With HSE06, we obtain for CdBe3S3Se (Pmm2, orthorhombic) (+3% uniaxial strain along [100], other dimensions held) an average nearest-neighbor distance of 2.210 Å, a d_min(Cd–first shell) of 2.518 Å and a longest Cd bond length in the first coordination shell of 2.522 Å.

Calculations on MnInNO (Pmc21, orthorhombic) (on the lattice of MgInNO) with r²SCAN yield an average nearest-neighbor distance of 2.056 Å and a Mn-site bond length averaged over the 4 nearest neighbours of 2.052 Å.

Calculations on SbRh3 (Pm-3m, cubic) (+2.4% biaxial strain in the (001) plane, other dimensions held) with r²SCAN yield an average nearest-neighbor distance of 2.810 Å, a d_min(Sb–first shell) of 2.810 Å and a longest Sb bond length in the first coordination shell of 2.843 Å.

With PBEsol, we obtain for Sc4IrAu (P4/mmm, tetragonal) (on the lattice of Ti4IrAu) an average nearest-neighbor distance of 2.683 Å and a Sc-site bond distance averaged over the first neighbor shell of 2.873 Å.

Calculations on In4AlAs5 (I-4m2) (on the lattice of In4AlP5) with r²SCAN yield an average nearest-neighbor distance of 2.505 Å and an As-site bond length averaged over the 4 nearest neighbours of 2.520 Å.

With r²SCAN, we obtain for Zr2WV3 (R-3m) (on the lattice of Zr2WMo3) an average nearest-neighbor distance of 2.838 Å and a V-site bond length averaged over the 6 nearest neighbours of 2.685 Å.

With r²SCAN, we obtain for BaZnSi3 (I-4m2, tetragonal) (on the lattice of BaZnAl3) an average nearest-neighbor distance of 2.759 Å and a Si-site bond distance averaged over the first neighbor shell of 2.656 Å.

With r²SCAN, we obtain for Bi6WO12 (R-3, rhombohedral) (+4.5% shear strain between [1-100] and [11-20]) an average nearest-neighbor distance of 2.069 Å, a d_min(Bi–first shell) of 2.142 Å and a longest Bi bond length in the first coordination shell of 3.024 Å.

With r²SCAN, we obtain for Ca4Au (Pm-3m, cubic) (on the lattice of Ca4Ni) an average nearest-neighbor distance of 3.021 Å and an Au-site bond length averaged over the 6 nearest neighbours of 2.789 Å.

Calculations on Ti3Cr2Si2C7 (R3m, rhombohedral) (on the lattice of Ti3Mo2Si2C7) with r²SCAN yield an average nearest-neighbor distance of 1.968 Å and a Cr-site bond length averaged over the 4 nearest neighbours of 1.973 Å.

With HSE06, we obtain for Ir4P4Te3S (R3, rhombohedral) (+3% biaxial strain in the (0001) plane, other dimensions held) an average nearest-neighbor distance of 2.409 Å, a d_min(Ir–first shell) of 2.405 Å and a longest Ir bond length in the first coordination shell of 2.641 Å.

With r²SCAN, we obtain for WRu2Li (Fm-3m, cubic) (on the lattice of WRu2Zn) an average nearest-neighbor distance of 2.632 Å and a Li-site bond length averaged over the 8 nearest neighbours of 2.632 Å.

With PBEsol, we obtain for Ni5In (P-62m, hexagonal) (on the lattice of Cu5In) an average nearest-neighbor distance of 2.531 Å and a Ni-site bond length averaged over the 12 nearest neighbours of 2.624 Å.

With HSE06, we obtain for Sr3PtO4 (I4/mmm, tetragonal) (on the lattice of Ba3PtO4) an average nearest-neighbor distance of 2.321 Å and a Sr-site bond distance averaged over the first neighbor shell of 2.790 Å.

Calculations on Sr2BeN2 (I4/mmm, tetragonal) (on the lattice of Ca2BeN2) with r²SCAN yield an average nearest-neighbor distance of 1.905 Å and a Sr-site bond length averaged over the 5 nearest neighbours of 2.526 Å.

With HSE06, we obtain for SrCu2SiSe2Te2 (C2, monoclinic) (on the lattice of BaCu2SiSe2Te2) an average nearest-neighbor distance of 2.528 Å and a Sr-site bond length averaged over the 12 nearest neighbours of 3.624 Å.